Compound	Symmetry	Case	Method	Remark	Isotropic component of the aluminum-27 hyperfine interaction [MHz]	²⁷Al anisotropic hyperfine constant b (A∥ = a + 2b) [MHz]
alpha-Al2O3	-	Mg_{Al}–N_{O} pair, charge +3, spin 1/2, about C1 symmetry, nucleus: Al with 6 O at 1.79 to 2.15 Å, 2.56 Å from the atom with the most spin	r2SCAN on HSE06 geometries	the isotropic part lacks core polarization	2.87	1.37
wurtzite AlN	P63mc	Y on Al's site, charge +1, spin 1/2, about Cs symmetry, nucleus: Al with 4 N at 1.85 to 1.96 Å, 1.96 Å from the atom with the most spin	PBEsol on HSE06 geometries	the isotropic part lacks core polarization	-12.8	0.55
hafnon (HfSiO4)	-	Al_{Si}–Si_{Hf} pair, charge -2, spin 1/2, about C1 symmetry, nucleus: Al with 4 O at 1.72 to 1.75 Å, part of the defect, 3.34 Å from the atom with the most spin	PBEsol on HSE06 geometries	the isotropic part lacks core polarization	1.95	0.68
zircon-type ZrSiO4	-	Al_{Si}–Al_{Si} pair, charge -1, spin 1/2, about Cs symmetry, nucleus: Al with 4 O at 1.70 to 1.81 Å, part of the defect, 1.81 Å from the atom with the most spin	DD-PBE0 on HSE06 geometries	this charge is never the stable one; the isotropic part lacks core polarization	-21.5	1.42
wurtzite GaN	P63mc	Al on Ga's site next to Zn on Ga's site, charge 0, spin 1/2, about C1 symmetry, nucleus: Al with 4 N at 1.86 to 1.91 Å, part of the defect, 3.83 Å from the atom with the most spin	PBEsol on HSE06 geometries	the isotropic part lacks core polarization	-2.28	0.12
C	Fd-3m	Al on C's site next to Mg on C's site, charge +1, spin 1, about C3v symmetry, nucleus: Al with 9 C at 1.78 to 2.11 Å and 1 Mg at 2.12 Å, part of the defect, 3.63 Å from the atom with the most spin	HSE06	the isotropic part lacks core polarization	-4.94	0.03